Simulation summary

LDA gives an isolated sheet of ZrSnS<sub>4</sub> (space group P2/m, no. 10) (3 layers) (remark: doubtful: the gap is so narrow that the bands may be crossed or inverted) a calculated electronic band gap of 0.1 eV. r2SCAN gives a TaSi<sub>2</sub>(001) slab (space group I4/mmm, no. 139) (4.1 Å film) (remark: doubtful: it includes the strain energy of another functional's geometry) a surface energy σ of 2.1 J/m². PBE gives an InGa<sub>2</sub>P<sub>2</sub>As(100) slab (space group Imm2, no. 44) (8.1 Å film) an ionization energy of 5.1 eV. PBE gives a NaMnP(100) slab (space group P4/nmm, no. 129) (7.5 Å film) a surface energy σ of 1.0 J/m². PBEsol gives PtPdGeSi (space group P2<sub>1</sub>/m, no. 11) an atomic volume of 15 Å3/atom. PBE predicts that Fe<sub>4</sub>Co (space group R-3m, no. 166) has a net magnetic moment μ of 2.4 Bohr magnetons per atom. PBEsol gives In<sub>3</sub>Ga<sub>3</sub>AsP<sub>2</sub>Sb<sub>3</sub> (space group Pm, no. 6) an atomic volume of 27 Å3/atom. SCAN predicts that W<sub>2</sub>HfTiO<sub>8</sub> (space group Pmmm, no. 47) has a density of states within about 0.4 eV of the Fermi energy of 0.444 states/eV per atom.